{"compound": "In2Ga3As2Bi3", "space_group": "Imm2", "system": "+0.75% biaxial strain in the (001) plane", "method": "DFT (r2SCAN)", "longest distance from In to its first shell of neighbours [Å]": 2.876, "strain normal to the (001) plane [%]": -0.761}
{"compound": "NbCoNiAl", "space_group": "F-43m", "method": "DFT (LDA)", "remark": "doubtful", "energy of formation [eV/atom]": -0.44}
{"compound": "tungsten iron boride (WFeB2)", "space_group": "Pnma", "system": "+2% uniaxial strain along [001]", "method": "PET-OMat-S (machine-learned potential)", "volume [Å³/atom]": 9.3}
{"compound": "CaCuSb2", "space_group": "P4/nmm", "method": "hybrid DFT (HSE06)", "density of states within about 0.2 eV of the Fermi level [states/eV per atom]": 0.347}
{"compound": "gallium aluminum sulfide (GaAlS3)", "space_group": "Cmc2_1", "system": "-1.5% biaxial strain in the (010) plane", "method": "PBE0", "theoretical smallest direct gap [eV]": 4.569}
{"compound": "AsSe", "space_group": "F-43m", "system": "at 4.5 GPa", "method": "DFT (r2SCAN)", "density of states within about 0.2 eV of the Fermi level [states/eV per atom]": 0.574, "mean Fermi velocity [10⁵ m/s]": 7.879}
{"compound": "strontium nickel ruthenium germanide (SrNiRuGe2)", "space_group": "I-4m2", "system": "+1.6% biaxial strain in the (100) plane", "method": "DFT (r2SCAN)", "density of states within about 0.2 eV of the Fermi level [states/eV per atom]": 0.327, "energy relative to the unstrained cell [meV/atom]": 3.995, "mean in-plane stress, positive in tension [GPa]": 2.229}
{"compound": "TiAg6Al5", "space_group": "Cmmm", "system": "+1.5% biaxial strain in the (001) plane", "method": "SOGGA", "density of states within about 0.4 eV of the Fermi level [states/eV per atom]": 0.457}
{"compound": "MnPtSi2", "space_group": "P21", "system": "spins ferromagnetic", "method": "DFT-PBEsol", "density of states within about 0.2 eV of the Fermi level [states/eV per atom]": 0.312, "spin polarisation near the Fermi level [%]": -37.50, "largest spin moment on one atom [μB]": 1.094}
{"compound": "GaV2C MAX phase", "system": "+2.4% biaxial strain in the (10-10) plane, other dimensions held", "method": "MACE-MPA-0 (machine-learned potential)", "energy relative to the unstrained cell [meV/atom]": 15.89, "mean in-plane stress, positive in tension [GPa]": 8.275}
{"compound": "MgCo4Zn3", "space_group": "P4/mmm", "method": "DFT-PBEsol", "remark": "doubtful: it relaxed to a cell whose proportions differ from the given one's by over 8%", "net moment [μB/atom]": 0.55}
{"compound": "ZrSe3", "space_group": "P21/m", "method": "HSE06+D3", "theoretical smallest direct gap [eV]": 1.378}